First-principles data

chalcopyrite CdSnAs2 [I-42d], start: HSE06
functional: G0W0@HSE06 with spin-orbit coupling
G0W0 class margin: 0.22 eV
signed inversion gap at the G0W0 level (negative when bands are inverted): 0.22 eV

(C6H16O2N2)(HI2O6)(IO3) [P21, monoclinic]
functional: diffusion Monte Carlo on cohesion (with LDA's fixed nodes)
diffusion Monte Carlo cohesive energy: 3.70 eV/atom

ZrTi3 [P63/mmc], (10-12) surface
functional: DFT (r2SCAN)
E_surf: 2.10 J m⁻²

Mn3Ga2Al2 [C2/m, monoclinic]
functional: PBEsol+DMFT at 600 K with a fixed double counting
smaller of the magnetic-ion shares of the valence and conduction band edge states in DMFT, taken as 0 when no gap exists or a wide band sets it: 0.00 %
site-averaged persistent magnetic moment μ_Mn in DMFT: 2.63 μ_B

hexagonal InGaO3 [P63/mmc]
functional: DFT (r2SCAN)
shear modulus μ: 83.1 GPa
Young's modulus (Y): 219 GPa

half-Heusler titanium cobalt antimonide(110) slab [F-43m, cubic], spin polarisation off
functional: DFT (r2SCAN)
E_surf: 1.92 J m⁻²

corundum-type In2O3 [R-3c], (11-20) surface
functional: DFT (r2SCAN)
E_surf: 1.52 J m⁻²

C15 SrIr2
functional: DFT (r2SCAN)
shear modulus μ: 60 GPa
Young's modulus (Y): 161 GPa

Zr9S2 [I41/amd]
functional: DFT (r2SCAN)
D_calc: 6.35 g/cm³
energy relative to the most stable decomposition products: -6 meV/atom
cohesive energy of the solid: 5.88 eV/atom
density of states at the Fermi level: 0.93 per eV per atom

barium thiosilicate (Ba2SiS4) [Pnma, orthorhombic]
functional: DFT (r2SCAN)
bulk elastic modulus: 38 GPa

CrB-type scandium monosilicide [Cmcm, orthorhombic]
functional: the RPA on the volume (on r²SCAN's orbitals)
V0 (RPA): 17.98 Å3/atom

Ti3ON3 [I-43m], (100) surface
functional: DFT (r2SCAN)
E_surf: 1.08 J m⁻²

MnCo5Ga4 [R-3m]
functional: DFT (r2SCAN)
formation enthalpy: -0.21 eV/atom

YMnSn2 [Pbam, orthorhombic]
functional: DFT (r2SCAN)
D_calc: 6.83 g/cm³
energy relative to the most stable decomposition products: -17 meV/atom
cohesive energy of the solid: 3.97 eV/atom
density of states at the Fermi level: 0.47 per eV per atom

HgZn2Te2S [Cmc21]
functional: r²SCAN+rVV10
total magnetic moment per atom: 0.00 μB/atom

Sb8Se3 [R-3m, rhombohedral]
functional: r²SCAN+rVV10
D_calc: 6.24 g/cm³
energy relative to the most stable decomposition products: 18 meV/atom
cohesive energy of the solid: 2.86 eV/atom
density of states at the Fermi level: 0.06 per eV per atom

ZrTaTe4 [P-3m1, trigonal]
functional: r²SCAN+rVV10
bulk elastic modulus: 31 GPa

Tm5AsS4 [Immm, orthorhombic]
functional: DFT (r2SCAN)
shear modulus μ: 56 GPa
Young's modulus (Y): 142 GPa

inverse spinel zinc orthostannate [Imma, orthorhombic]
functional: DD-r²SCANH with spin-orbit coupling
smallest vertical gap relative to the band gap Eg, both from DD-r2SCANH: 0.00 eV

AgCuIn2S4 [I-42m, tetragonal]
functional: hybrid DFT (HSE06)
volume per atom: 23.0 Å3/atom

CuMoO4-III [P-1]
functional: r²SCAN+U
shear modulus μ: 54 GPa
Young's modulus (Y): 139 GPa

La2PtSi3(20-21) slab [P6/mmm, hexagonal]
functional: DFT (r2SCAN)
E_surf: 1.14 J m⁻²

LiBa2GaS4 [P21/m, monoclinic]
functional: r²SCAN+rVV10
total magnetic moment per atom: 0.00 μB/atom

HfNb2Mo [Immm], (010) surface
functional: DFT (r2SCAN)
E_surf: 2.27 J m⁻²